Simulation summary

At the r2SCAN+rVV10 level, pyridine adsorbed on Ge(111), with one Cl on each top Ge atom (intact molecule, surface coverage 0.80 nm^-2) shows an E_def(surface) of 0.00 eV, an adsorbate deformation energy of 0.00 eV, an adsorbate-surface interaction energy relative to the deformed fragments of -0.31 eV and an E_ads,nl (nonlocal dispersion part of the adsorption energy) of -0.21 eV. According to rev-vdW-DF2, an antiparallel bilayer of boron phosphide in Ab Cb stacking (sites lettered from the bottom, anions in capitals) (remark: not checked against measurements) has an absolute VBM position (referenced to the vacuum above) of -5.338 eV and a CBM energy referenced to the top-surface vacuum level of -4.911 eV. According to HSE, O on C's site near the interface of SiO2 on the polar faces of 4H-SiC (0.1 Å into the amorphous SiO2 from interface 2, the C face, (000-1), of 4H-SiC against SiO2, at a site bonded to 4 Si) (remark: one site in one model; this method missed its lab check) has a (+2/+1) charge transition level above the VBM of 4H-SiC of 1.70 eV, a +2/+1 transition level below the CBM of 4H-SiC of 1.43 eV, a thermodynamic charge-state transition energy (+2/+1) measured from the valence band top of amorphous SiO2 of 4.04 eV, an E_CBM(a-SiO2) − ε(+2/+1) of 3.43 eV, a (+1/0) charge transition level above the VBM of 4H-SiC of 1.83 eV and a +1/0 transition level below the CBM of 4H-SiC of 1.31 eV. At the HSE level, the (Ba_Hf–Ta_Hf) defect complex in monoclinic HfO2 (lowest-energy structure taken separately for each charge) (remark: the supercell may bias an open shell's anisotropy; not checked against measurements) shows a Fermi level above E_V at which the stable charge state changes between -1 and -2, for a hydrostatic volume change of -1.5% of 5.013 eV, a Fermi level above E_V at which the stable charge state changes between -1 and -2, for a hydrostatic volume change of +1.5% of 4.987 eV, a thermodynamic transition level ε(-1/-2) relative to the valence band maximum under -2% biaxial strain in the (001) plane of 5.247 eV, a thermodynamic transition level ε(-1/-2) relative to the valence band maximum under +2% biaxial strain in the (001) plane of 4.875 eV, an ε(-1/-2) − E_VBM under [100] uniaxial stress at -1% strain of 5.032 eV and an ε(-1/-2) − E_VBM under [100] uniaxial stress at +1% strain of 4.947 eV. According to GGA-PBEsol, interstitial C at the asymmetric 61.9° grain boundary (1 -5 5)/(-7 -1 1) (Σ17) in fluorite CoSi2 (site ranked 97 of 107 from the most stable by a learned potential, 0.99 solute atoms per nm²) (remark: not checked against measurements) has a segregation energy ΔE_seg from the energetically preferred site in bulk CoSi2 (negative = attractive) of 1.50 eV. According to harmonic transition-state theory on RPBE//rev-vdW-DF2, the reaction MoHCp2* → MoCp2* + H* on Si-terminated Mo5Si3(110) has a log10(k_f/s⁻¹) at 200 °C of 7.4, a log10(k_f/s⁻¹) at 300 °C of 8.4, a log10(k_f/s⁻¹) at 400 °C of 9.1 and a log10 of the site-normalized backward rate constant in s⁻¹ at unit coverages, 300 °C of 3.5. According to LDA on r2SCAN+rVV10 geometries, a shorted capacitor of polar (Pca21) ZrO2 (001) between Ag(111) electrodes (8 cation planes thick, fcc Ag strained to fit the film, abrupt single-domain model, polarization counted from cubic fluorite) (remark: the same calculation in r2SCAN+rVV10 missed its lab check; the electrode is strained by up to 5.3%; includes any change in the interface's bonding) has an electron barrier change ΔΦ_n upon polarization switching (away from the electrode minus toward it) of 0.07 eV. According to B2GP-PLYP-D3(BJ)//ωB97X-D3(BJ), gaseous CoCp(thf) (name: (cyclopentadienyl)(tetrahydrofuran)cobalt) (remark: not checked against measurements; the ion is at best metastable) has a VDE (fragmented anion, loosely held together) of 1.20 eV. According to HSE06-D3(BJ) on r2SCAN+rVV10 geometries, one O atom on free-standing monolayer h-BN with a single B vacancy whose 3 rim atoms are replaced by O (saddle-point configuration for penetration) (remark: bonds of the sheet break open; changing places with one of the sheet's atoms may be far easier) has a calculated gap between the highest occupied and lowest unoccupied states at Γ for a sheet supercell of 71 atoms of 5.44 eV. According to PBEsol on rescaled r2SCAN geometries, a freestanding (100) thin film (t = 2.93 nm) of HfN (Fm-3m) (conduction along [001] at 300 K, 13 atomic planes thick) (remark: not checked against measurements) has a ballistic conductance per unit width G/W of 35.9 G₀/nm, a Sharvin conductance per unit area of 0.955 ×10¹⁵ S/m², a ballistic conductance per unit area relative to bulk of 0.886 and a bulk-normalized conductivity (CRTA, same τ as bulk) of 0.802. According to r2SCAN+rVV10, the etch step (*O)3SiF + H2O(g) → (*O)2SiF(OH) + *OH (H2O breaking the Si-O back bond; biaxially strained by -2%) on low-cristobalite SiO2(101) carrying 4.9 single silanol (≡Si–OH) sites per nm² (simulation cell of 1.57 nm²) has a length of the newly formed Si–O bond in the product of 1.63 angstrom and a length of the newly formed O–H bond in the product of 0.98 angstrom. At the GGA-PBEsol level, the band of the antisymmetric Si-C stretch of CH3 bonded to Si (mixed with the rock of CH3 bonded to Si; 2 modes per cell) at the reacting site after the step O-H* + SiMe3(NMe2) → O-SiMe3* + HNMe2 on (OH + H)/GaAs(110) at full coverage (one OH atop each surface Ga, one H atop each surface As) (in-plane cell area of 1.4 nm²) (remark: not checked against measurements; the product may have lower forms) shows an IR intensity per cell with the field normal to the surface of 0.0 km/mol. At the transition-state theory on HSE06-D3(BJ)//r2SCAN+rVV10 with a ωB97M-V cluster correction level, the etch step (*N)2(*NH)HfF + HF(g) → (*N)2HfF2···*NH2 (HF adding across the Hf-N back bond (to *NH); Hf in place of the reacting Si atom; the site also has a dative bond to *NH) on (0001) surface of β-Si3N4 terminated by NH2 (6.0 nm⁻²) and NH (6.0 nm⁻²) (simulation cell of 1.50 nm²) (remark: r2SCAN+rVV10 missed its lab check on barriers; this method's largest rise lies between other states) shows a log10(k/s⁻¹) for barrier crossing from the adsorbed state at 25 °C of 2.2, a log10(k/s⁻¹) for barrier crossing from the adsorbed state at 250 °C of 7.0 and a log10(k/s⁻¹) for barrier crossing from the adsorbed state at 600 °C of 9.6. According to r2SCAN-D4//ωB97X-D3(BJ), the gas-phase protolysis MoO2Br2 + CH3C(O)OH → MoO2(CH3C(O)O)Br + HBr (remark: the same calculation in ωB97M-V missed its lab check on activation energies) has an activation enthalpy ΔH‡ at 298 K for the singlet pathway from isolated reactants of 22.8 kJ/mol. According to PBEsol ΔSCF on r2SCAN+rVV10 geometries, a C atom (in CH3In; bonded to 3 H and In) of reacted InMe3 (split into CH3In (on Cu) and 2 × CH3 (on Cu)) on bare Cu(100) surface (surface coverage 0.99 nm⁻²) (remark: not checked against measurements; other products may be lower; a charge-transfer final state, so the main line may lie higher) has an E_B(C 1s) + Φ(adsorbate-free surface) − E_B(C 1s, C bonded to 3 H and In in gas-phase InMe3) of -0.85 eV. According to r2SCAN+rVV10, the reaction La-O + H2O → La-OH + H-O of one molecule with one La-O bond in La2O3 (amorphous) (at one 2.45 Å bond picked for a low transition state, with the attacked La bonded to 6 O, and the leaving O to 4 La at angles of 91°, 102° and 152° to the bond, before the molecule comes) (remark: a learned potential made the glass) has an attacked-La Bader charge of 2.10 e and a QTAIM charge of the leaving O atom of -1.38 e. At the r2SCAN on PBEsol geometries level, randomly placed Ga atoms on Rh sites in Rh (Fm-3m) (2.9 per 100 lattice sites) shows an electronic density of states at the Fermi energy, N(E_F) of 1.2 states/(eV atom). According to r2SCAN-D4//ωB97X-D3(BJ), the gas-phase dissociative electron attachment e⁻ + Co(tBu-dad)2 → Co(tBu-dad)⁻ + tBu-dad (tBu-dad: 1,4-di-tert-butyl-1,4-diazabutadiene) (remark: not checked against measurements; a ground state's spin is unsure) has a thermodynamic threshold (T = 0 K) of 2.61 eV. At the r²SCAN level, an O atom (bonded to 1 In, 1 Ga and 1 Zn; 2.98 Å from the defect) at an O vacancy holding two H (charge 0; as two H on metals; the missing O was bonded to 1 In and 3 Zn; nearest metals Zn at 1.8 Å, In at 1.9 Å, Zn at 2.0 Å, Zn at 3.2 Å and Zn at 3.2 Å) in InGaZnO4 in a low-density amorphous state at 4.75 g/cm³ (remark: such values missed their lab check; a learned potential made the glass; includes a lasting rearrangement of the glass) shows a ¹⁷O quadrupole coupling constant (C_Q) of 4.21 MHz and a η (EFG) of 0.56. According to harmonic transition-state theory on optB88-vdW//rev-vdW-DF2, the reaction Ru(Cp)* → Ru(cyclo[CCHCHCHCH])* + H* on Ru(0001) precovered with 3.9 O per nm² (in-plane cell area 1.02 nm²) (remark: the same calculation in rev-vdW-DF2 missed its lab check on clean surfaces' barriers; an adsorbate's ring lies on the surface, and has nearly left its metal) has a log10 of the site-normalized backward rate constant in s⁻¹ at unit coverages, 300 °C of 10.0. According to PBEsol + Landauer transport, Mg at the Σ11 (113)[1-10] STGB of Al (fcc) (substituted for Al, areal solute concentration 1.08 atoms/nm²) (remark: the same calculation in r2SCAN missed its lab check on pure metals' clean boundaries; may not be converged) has an excess specific resistance relative to the clean boundary of 0.018 fΩ m², a specific resistance of 0.308 fΩ m², a mean electron reflection probability of 31.8 % and a Landauer conductance divided by cross-sectional area of 1.034 ×10¹⁵ S/m². At the r2SCAN on HSE06 geometries level, Zn on Hf's site in HfSiO4 (I41/amd) (charge -1, spin 1/2, about Cs symmetry, nucleus: O with 1 Si at 1.67 Å and 1 Hf at 2.16 Å, with the most spin) (remark: this charge is never the stable one) shows a ¹⁷O C_Q of -10.2 MHz and a local spin population from Voronoi analysis of 0.617 electrons. At the r2SCAN on HSE06 geometries level, the (Mg_Zr–Ta_Zr) defect complex in monoclinic ZrO2 (P2_1/c) (charge 0, spin 1/2, about C1 symmetry, nucleus: Zr with 7 O at 2.03 to 2.27 Å, 2.2 Å from the atom with the most spin) (remark: this charge is never the stable one) shows a ⁹¹Zr quadrupole coupling constant C_Q of 15.7 MHz and a local spin population from Voronoi analysis of -0.014 electrons. At the HSE06 on r2SCAN geometries level, 3C-SiC (F-43m) containing 1.5×10²¹ cm⁻³ of substitutional Se_Si (3.12% of the Si sublattice) (periodically repeated neutral impurity with -43m point symmetry, at the pure host's r2SCAN lattice constants, SOC not included) (remark: this method missed its lab check; another form is close in energy, and other methods may prefer it) shows a m*_e,opt of the undoped host in the RBA at matched carrier density of 0.402 m_0 and an unscreened plasma frequency ħω_p (rigid-band model of the undoped host, same electron density) of 3.22 eV.